{"compound": "Pd4AgSn", "space_group": "C2/m", "method": "PET-OMAD-S (machine-learned potential)", "remark": "without LO-TO splitting", "highest-frequency Γ mode without LO–TO splitting [cm-1]": 203}
{"compound": "Bi3AsS3", "space_group": "P2_1/m", "system": "neutral vacancy on the As sublattice, 28-atom host supercell, chemical potentials taken from the elemental phases", "method": "HSE06", "remark": "doubtful: it includes the strain energy of another functional's geometry", "formation energy E_f [eV]": 1.5}
{"compound": "CaZnGa3", "space_group": "I4mm", "method": "PET-MAD-S 1.6 (machine-learned potential)", "G_Hill [GPa]": 34.98, "Hill Young's modulus EH [GPa]": 87.34, "single-crystal elastic constant C11 [GPa]": 100.8, "single-crystal elastic constant C12 [GPa]": 27.95, "single-crystal elastic constant C13 [GPa]": 37.42, "single-crystal elastic constant C33 [GPa]": 116.9}
{"compound": "TaW2B6", "space_group": "R-3m", "method": "MACE-MPA-0 (machine-learned potential)", "K0 [GPa]": 221}
{"compound": "Li4Sr2AsPH2", "space_group": "Amm2", "method": "HSE06", "calculated band gap Eg [eV]": 2.0}
{"compound": "Ti8V4Pd3Au", "space_group": "Cm", "method": "HSE06", "density of electronic states g(E) within roughly 0.4 eV on either side of the Fermi level [states/eV per atom]": 0.599}
{"compound": "SrSc2O4", "space_group": "Fd-3m", "system": "Hg substituting for Sc, 1 in 8", "method": "r2SCAN", "average of the 6 shortest interatomic distances from the doping site [Å]": 2.348, "atomic volume change ΔΩ/Ω0 [%]": 2.270}
{"compound": "Hf2Si", "space_group": "I4/mcm", "system": "Lu substituting for Hf, 1 in 16", "method": "r2SCAN+rVV10", "ΔE_sub [eV]": 0.7}
{"compound": "PtSi3As2", "space_group": "P1", "system": "Pd substituting for Pt (site 2 of 2), 1 in 6", "method": "GW (G₀W₀@r2SCAN)", "calculated max. energy gap near EF [eV]": 0.812, "calculated electronic gap between occupied and empty levels [eV]": 0.812}
{"compound": "UCoGe", "space_group": "Pnma", "system": "(010) slab, film thickness 8.7 Å", "method": "PBEsol", "net magnetization [μ_B/atom]": 0.4}
{"compound": "Sr3SeS2", "space_group": "P-3m1", "method": "HSE06", "harmonic mean of the directional hole effective masses [m0]": 0.557}
{"compound": "CdZn2S3", "space_group": "R3m", "system": "(11-20) slab, film thickness 3.9 Å", "method": "r2SCAN", "calculated minimum direct energy gap [eV]": 3.082}